Computed values

1. Pu2AsON [P3m1]: r²SCAN μ$_{0M}$ 1.06 T, spin polarization ratio at the Fermi level 100 %